DFT results

| crystal | space group | case | theory | net magnetization [μB/atom] |
|---|---|---|---|---|
| InMnVF$_{6}$ | P312 | -3.6% axial strain in the [11-20] direction | LDA | 0.78 |